DFT results

DFT (r2SCAN) gives MnGeSi2N5 (P21/c, No. 14) a crystal density of 4.17 g/cm^3 and a crystal binding energy relative to isolated atoms of 5.28 eV atom⁻¹.

DFT (r2SCAN) predicts that LiLuO2 (I41/amd, No. 141) has a computed minimum direct energy gap of 4.65 eV.

DFT (r2SCAN) predicts that La3O5 (P63/mcm, No. 193) has a computed minimum direct energy gap of 0.89 eV.

DFT (r2SCAN) predicts that ScPd4Ga3 (R3, No. 146) has a crystal density of 9.17 g/cm^3, an energy above the convex hull of competing phases of 1 meV/atom, a crystal binding energy relative to isolated atoms of 4.40 eV atom⁻¹ and a density of states at the Fermi level of 0.22 per eV per atom.

DFT (r2SCAN) gives SrSb2Te4 (Cmcm) a net magnetic moment μ of 0.00 μB/atom.

DFT (r2SCAN) predicts that Gd3O4 (Pmn21, No. 31) has a highest magnetic moment on any atom of 6.90 μB, a saturation magnetization of 0.00 T and an E(lowest non-FM order) − E(FM) of -16 meV per magnetic atom.

DFT (r2SCAN) predicts that magnesium metaborate (MgB2O4) (C2/c, No. 15) has a formation energy per atom of -2.73 eV atom⁻¹.

DFT (r2SCAN) gives Ta21Os8C18 (P-1, No. 2) (no spin) a compression modulus of 333 GPa.

DFT (r2SCAN) predicts that Nb2Cr2Mn2Ga3C3 (C2/c) has a net magnetic moment μ of 0.75 μB/atom.

DFT (r2SCAN) predicts that AlGe3MoN5 (P-3m1, No. 164) has a computed band-gap energy of 0.00 eV.

DFT (PBEsol) predicts that PaIr3B2 (P6/mmm, No. 191) has a formation energy per atom of -0.65 eV atom⁻¹.

r2SCAN+rVV10 predicts that Nd2Pd3Sb4 (P21/m) has a crystal density of 8.72 g/cm^3, an energy above the convex hull of competing phases of 25 meV/atom and a density of states at the Fermi level of 0.44 per eV per atom.